Within DFT-LDA, an ordered AlAs0.6Sb0.4(11-20) slab (R3m) (6.2 Å film) is found to have a VBM depth below vacuum of 5.3 eV. Within DFT-LDA, a rock-salt SnTe(11-20) slab (8.9 Å film) is found to have a VBM depth below vacuum of 4.6 eV. Within GAM, a K2BaCd2Te4(010) slab (C2/m) (9.2 Å film) is found to have a VBM depth below vacuum of 3.7 eV. Within SOGGA, a nanosheet of ZrTi2Sn2S10 (C2/m) (1 layer) is found to have a VBM depth below vacuum of 6.3 eV. a Zn3S2Se(10-10) slab (P31m) (17.3 Å film) was studied in r2SCAN meta-GGA, where its VBM depth below vacuum equals 6.2 eV. a BaSr3Sb2O(100) slab (I4mm) (9.9 Å film) was studied in HSE06 hybrid DFT, where its VBM depth below vacuum equals 2.7 eV. Within HSE06 hybrid DFT, the (100) surface of In4GaAs4Sb (I-4m2) (6.5 Å film) is found to have a VBM depth below vacuum of 4.9 eV. Within DFT (PBEsol), an Al3BN2P2(11-20) slab (P3m1) (8.2 Å film) is found to have a VBM depth below vacuum of 4.9 eV. The (010) surface of Cr2Ag2SbS6 (C2/m) (10.7 Å film) was studied in DFT-LDA, where its VBM depth below vacuum equals 5.3 eV. a CsMgBr3(10-10) slab (P6_3/mmc) (13.1 Å film) was studied in HSE06 hybrid DFT, where its VBM depth below vacuum equals 6.6 eV. Within HSE06 hybrid DFT, a V6WO12(10-11) slab (R-3) (11.2 Å film) is found to have a VBM depth below vacuum of 4.4 eV. A nanosheet of Ge2O3 (R-3) (2 layers) was studied in rev-vdW-DF2, where its VBM depth below vacuum equals 5.9 eV. Within HSEsol, an InGaSSe(100) slab (Pmn2_1) (11.7 Å film) is found to have a VBM depth below vacuum of 6.3 eV. Within DFT-LDA, an ordered Bi2S1.5Se1.5(110) slab (Pmc2_1) (7.8 Å film) is found to have a VBM depth below vacuum of 5.5 eV. Within TASK, the (11-20) surface of MgSnO3 (R3c) (10.5 Å film) is found to have a VBM depth below vacuum of 6.9 eV. Within r2SCAN meta-GGA, a HgGeSe(010) slab (P2_1/m) (7.9 Å film) is found to have a VBM depth below vacuum of 4.6 eV. a CaPtP(110) slab (Pmc2_1) (3.8 Å film) was studied in DFT (PBEsol), where its VBM depth below vacuum equals 2.7 eV. Within DFT (PBEsol), an YScCSe(11-20) slab (R3m) (7.1 Å film) is found to have a VBM depth below vacuum of 3.7 eV. A substitutional As impurity at the S site (site 2 of 2) in a sheet of ZrS2I2 (1 in 12) was studied in r2SCAN meta-GGA, where its VBM depth below vacuum equals 5.7 eV. Within r2SCAN meta-GGA, a GaAl3As2Sb2(11-20) slab (P3m1) (4.2 Å film) is found to have a VBM depth below vacuum of 5.7 eV. a LaInO3(10-10) slab (P6_3/mmc) (13.2 Å film) was studied in HSE06 hybrid DFT, where its VBM depth below vacuum equals 6.3 eV. a Rb2O(11-20) slab (R-3m) (4.2 Å film) was studied in DFT (PBEsol) (remark: doubtful: the cells may differ in a second way, such as a distortion that only some of them made, so their differences needn't come from the stated change), where its VBM depth below vacuum equals 1.9 eV. Within r2SCAN+D4, an ordered LiBr0.5I0.5(110) slab (I-42d) (4.3 Å film) is found to have a VBM depth below vacuum of 7.2 eV. The (001) surface of CaPbO3 (Pnma) (5.7 Å film) was studied in DFT (PBEsol), where its VBM depth below vacuum equals 5.3 eV. Within HSE06 hybrid DFT, a (100) thin film of MnGe4Se5 (about 9 Å thick) is found to have a VBM depth below vacuum of 4.5 eV. The (11-20) surface of InAl4As4Sb (R3m) (6.2 Å film) was studied in HISS, where its VBM depth below vacuum equals 5.8 eV. Within HISS, the (001) surface of AlP (P42/mnm) (7.8 Å film) is found to have a VBM depth below vacuum of 6.5 eV. Within HSE06 hybrid DFT, a RbLiGeF6(11-20) slab (P312) (5.2 Å film) is found to have a VBM depth below vacuum of 10.6 eV. Within r2SCAN+rVV10, a nanosheet of ordered HfS1.5Te0.5 (Pm) (1 layer) is found to have a VBM depth below vacuum of 5.2 eV. a NaCuC2(110) slab (P4/mmm) (15.8 Å film) was studied in HISS, where its VBM depth below vacuum equals 6.4 eV. A nanosheet of BaPb2C2O6F2 (R-3m) (2 layers) was studied in r2SCAN+rVV10, where its VBM depth below vacuum equals 5.5 eV. A nanosheet of ScTeI (Pmmn) (1 layer) was studied in HSE06+D3, where its VBM depth below vacuum equals 5.6 eV.